{"compound": "zircon (ZrSiO4)", "system": "pair made of an Al substitutional on Si and a P substitutional on Si, charge 0, Cs symmetry, local vibrational mode: the only one", "method": "RPBE at r²SCAN's lattice", "remark": "its lab check passed, but had no case like this; may lie within the host's longitudinal optical band", "harmonic vibrational frequency [cm^-1]": 1114}
{"compound": "clean RuAl(110) surface", "system": "ordered monolayer of the phosphonic acid C7H9O3P (R-PO(OH)2 → RPO3H* + ½ H2, R = benzyl), packing density 3.99 molecules/nm², 2 per supercell", "method": "BEEF-vdW on rev-vdW-DF2 geometries", "remark": "this kind of calculation missed its lab check; r2SCAN+rVV10's magnetism here may be an artefact; such changes were mostly too negative", "work function change upon coating [eV]": -1.29}
{"compound": "indium(III) phosphide", "space_group": "F-43m", "system": "ordered substitutional alloy with Cd occupying 1/8 of the In sites, charge-neutral In7CdP8 cell with F-43m symmetry", "method": "r2SCAN meta-GGA", "remark": "good to about 1 Å³", "volume change per Cd atom relative to the pure host [Å³]": -1.4}
{"compound": "orthorhombic hafnia", "space_group": "Pca21", "system": "pair made of a native O interstitial and a native O interstitial, charge +1, spin 1/2, about C1 symmetry, nucleus: O with 3 Hf at 2.07 to 2.16 Å, 2.63 Å from the atom with the most spin", "method": "HSE06 hybrid DFT", "remark": "this charge is never the stable one; the electron may be partly the host's own", "isotropic hyperfine parameter a for ¹⁷O [MHz]": -5.22, "anisotropic part b of the ¹⁷O hyperfine interaction (A∥ = a_iso + 2b) [MHz]": -3.43, "¹⁷O CQ [MHz]": 2.30, "asymmetry parameter η": 0.30, "integrated spin magnetization in the atom's Voronoi volume [electrons]": 0.018, "s-projected spin magnetization within the atom's PAW sphere [electrons]": 0.001}
{"compound": "hexagonal cadmium sulphide", "space_group": "P63mc", "system": "wurtzite-type, sheared along [2-1-10] on (0001) with the remaining stresses relaxed to zero", "method": "DFT (PBEsol)", "remark": "not checked against measurements", "engineering shear strain at peak shear stress [%]": 28}
{"compound": "diamond cubic Si", "space_group": "Fd-3m", "system": "S on Si's site next to interstitial N, charge 0, Cs symmetry, local vibrational mode: the 2nd highest of 3", "method": "r2SCAN meta-GGA", "remark": "a nearby empty level may soften the modes too much; may depend on the cell's size and k-points", "harmonic vibrational frequency [cm^-1]": 682, "harmonic vibrational frequency with the defect's ¹⁴N replaced by ¹⁵N [cm^-1]": 669, "ω_harm (²⁸Si → ³⁰Si at one Si 1.74 Å from defect N) [cm^-1]": 675}
{"compound": "4H-silicon carbide", "system": "pair made of a B substitutional on Si and a C-on-Si antisite defect, 4H polytype, charge 0, spin 1/2, on the quasi-cubic site of Si and the quasi-cubic site of Si, about C1 symmetry, nucleus: Si with 4 C at 1.86 to 1.92 Å, 1.92 Å from the atom with the most spin", "method": "r²SCAN on HSE06 geometries", "integrated spin magnetization in the atom's Voronoi volume [electrons]": 0.008}
{"compound": "cubic gallium aluminum phosphide (Ga3AlP4)", "space_group": "P-43m", "system": "Ta substitutional on Ga, alloy with ordered site occupancies", "method": "r²SCAN with HSE06 band edges", "remark": "spin-orbit coupling matters here, and is left out; less sure for a partly filled d or f shell", "ε(2+/+) − Ev [eV]": 0.45, "Ec − ε(2+/+) [eV]": 1.84, "ε(+/0) − Ev [eV]": 1.01, "Ec − ε(+/0) [eV]": 1.27}
{"compound": "Si2Cl6 on CoSi(100) with mixed Co/Si termination and an iPr-amd precoverage of 1.3 per nm²", "system": "1.56 nm² cell, iPr-amd: N,N'-diisopropylacetamidinate", "method": "r²SCAN+rVV10//rev-vdW-DF2", "remark": "the same calculation in rev-vdW-DF2 missed its lab check on clean surfaces; an adsorbed state may be short-lived; the slab's lower magnetic state isn't used; the clean surface's cell may differ in width", "E_ads − E_ads(clean surface), positive if weaker [eV]": 0.34}
{"compound": "gaseous WSCl2", "system": "name: dichlorosulfidotungsten", "method": "binary-encounter-Bethe (BEB) theory on G0W0 levels//ωB97X-D3(BJ)", "remark": "not checked against measurements; a ground state's spin is unsure", "σ_max (total electron-impact ionization) [Å²]": 15.8, "electron impact energy at maximum σ_ion [eV]": 66}
{"compound": "a-GaZnO (Ga:Zn = 1:5)", "system": "O atom (bonded to 4 Zn at 1.87 to 2.27 Å), pristine structure from quench run 6", "method": "r2SCAN meta-GGA", "remark": "such values missed their lab check; a learned potential made the glass", "¹⁷O quadrupolar coupling constant C_Q [MHz]": -3.12, "electric field gradient asymmetry parameter": 0.86}
{"compound": "a bilayer of GaSe-type GaInS2 (S-Ga-In-S from the bottom) on SnSe2 midway between AbC AbbA and AbC BccB stacking", "system": "sites lettered from the bottom, anions in capitals, strained to a common lattice", "method": "HSE06-D3(BJ) on r²SCAN+rVV10 geometries", "remark": "not checked against measurements", "potential step (top vacuum minus bottom vacuum) [mV]": -341.9}
{"compound": "Al(CH2CHCH2)(CH3)2* → Al(CH3)2* + CH2CHCH2* on Al-terminated NiAl(100)", "method": "optB88-vdW//rev-vdW-DF2", "remark": "the same calculation in rev-vdW-DF2 missed its lab check; no saddle was found on the path; further bonds break past the saddle", "energy barrier of the proposed pathway from the adsorbed reactant [eV]": 0.16, "apparent barrier along the proposed path, referenced to the gas-phase reactant [eV]": -2.59}
{"compound": "(111) face of bare nickel", "system": "ordered monolayer of the phosphonic acid C8H19O3P (R-PO(OH)2 → RPO3H* + ½ H2, R = octyl), packing density 3.85 molecules/nm², 1 per supercell", "method": "BEEF-vdW on rev-vdW-DF2 geometries", "remark": "not checked against measurements", "average reaction energy per adsorbate (uncoated surface and gas as reference, negative = favourable) [eV]": -1.39, "work function of the surface without the monolayer [eV]": 5.28}
{"compound": "gaseous Ge(dmae)2", "system": "name: bis(2-dimethylaminoethoxo)germanium", "method": "PBE0-D3(BJ)//ωB97X-D3(BJ)", "remark": "not checked against measurements", "vertical ionisation energy (VIE) [eV]": 6.97, "adiabatic ionisation potential (AIP) [eV]": 6.32}
{"compound": "clean monoclinic ZrO2(-111) slab", "system": "C atom (bonded to O, and to Zr of the surface) of intact adsorbed CO, adsorbed at a surface density of 0.75 × 10¹⁴ per cm²", "method": "r²SCAN ΔSCF on r²SCAN+rVV10 geometries", "remark": "not checked against measurements; less sure, as electrons probably drifted into a level that the hole pulls down", "C 1s BE shift (reference: C attached to O in CO vapor) [eV]": -2.60, "screening contribution to the C 1s binding energy shift with respect to C bound to O in gaseous CO [eV]": -3.57}
{"compound": "(0001)-oriented β-Si3N4 with 6.0 NH2 and 6.0 NH surface species per nm²", "system": "band of the bend of CH bonded to two C and Ru (mixed with the C-C stretch of CH bonded to two C and Ru; the 2nd highest in wavenumber of 4 such; one mode per cell) at the reacting site after the step N-H* + Ru(EtCp)(dmpd) → N-Ru(EtCp)* + Hdmpd (dmpd = 2,4-dimethylpentadienyl), cell covering 1.5 square nanometres", "method": "DFT (PBEsol)", "remark": "not checked against measurements; the product may have lower forms; rough, from few k-points", "integrated IR absorption intensity per cell, summed over both in-plane polarisations [km/mol]": 3.8}
{"compound": "exchange reaction TiI4(g) + In(CH3)3(g) → Ti(CH3)I3(g) + In(CH3)2I(g)", "method": "transition-state theory with Eckart tunneling on ωB97M-V//ωB97X-D3(BJ)", "remark": "not checked against measurements; part of the path wasn't followed, so the barrier may be higher", "log₁₀ reaction probability per collision (100 °C, high-pressure limit)": -7.5, "log₁₀ reaction probability per collision (200 °C, high-pressure limit)": -7.2, "log₁₀ reaction probability per collision (300 °C, high-pressure limit)": -6.9, "log₁₀ reaction probability per collision (400 °C, high-pressure limit)": -6.7}
{"compound": "gaseous IrH(hfac)I(CO)", "system": "hfac: hexafluoroacetylacetonate", "method": "ωB97X-D3(BJ)", "electric dipole magnitude [D]": 2.61}
{"compound": "α-Al2O3", "space_group": "R-3c", "system": "Hf on Al's site next to Zr on Al's site, charge +1, spin 1/2, about C3 symmetry, nucleus: O with 3 Al at 1.85 to 2.01 Å and 1 Hf at 2.00 Å, 4.04 Å from the atom with the most spin, mean of 3 alike", "method": "HSE06 hybrid DFT", "remark": "the sign means little, as η is near 1", "¹⁷O CQ [MHz]": 2.31, "asymmetry parameter η": 0.92}
{"compound": "thermal ALD of TiSi2 on Si-terminated C49-TiSi2(021) (axes a < c < b) from TiCpCl3, then Si3H8", "system": "doses: 10 Pa for 2 s then 100 Pa for 10 s, with 5 s purges", "method": "a mean-field microkinetic model on optB88-vdW//rev-vdW-DF2 (worse than guessing on published processes)", "remark": "this model missed its lab check; the model has no sink for the precursor's carbon, so any that stays limits growth; no growth of TiSi2, with solid C favoured; that may be false, as this functional puts deposition too far uphill; not yet steady", "net Si deposition per ALD cycle at 400 °C [atoms/nm²]": 0.0066, "net Ti deposition per ALD cycle at 400 °C [atoms/nm²]": 0.00}
{"compound": "boron nitride", "system": "B recoil, hexagonal BN structure, atom with 3 N neighbours, 192 atoms at 0 K, lattice from r2SCAN+rVV10, recoil direction [-0.46 -0.54 1 -0.4] (46° from a bond), passing 1.0 Å from the N atom 1.0 Å along the path, one run with a 24.8 eV recoil", "method": "r²SCAN molecular dynamics", "number of surviving B vacancies": 1, "number of surviving N vacancies": 0.00, "number of displaced atoms remaining (interstitial, off-site or antisite)": 8, "number of replacement atoms (excluding antisites)": 0.00, "final PKA displacement [Å]": 3.9}
{"compound": "wurtzite Al0.67Sc0.33N(0001) film sandwiched between Ti-terminated TiN(111) electrodes under short-circuit conditions", "system": "8 cation planes thick, ordered alloy with zigzag chains of the rarer cation, rock-salt TiN strained to fit the film, abrupt single-domain model, with Sc in place of all the outermost cations at its top interface, polarized away from the top interface", "method": "TASK on r²SCAN+rVV10 geometries", "remark": "not checked against measurements; the electrode is strained by up to 5.6%; carriers spilled into the film in r2SCAN+rVV10, so barriers and fields reflect a pinned band edge, not the interface", "out-of-plane internal field E_int in the film (positive if parallel to the polarization) [MV/cm]": 16.1}
{"compound": "gas-phase ion-pair formation e⁻ + CrCp(CO)(NO) → CrCp(CO)⁺ + NO⁻ + e⁻", "method": "ωB97M-V//ωB97X-D3(BJ)", "remark": "not checked against measurements; spin-contaminated", "reaction threshold energy from thermochemistry at 0 K [eV]": 8.34}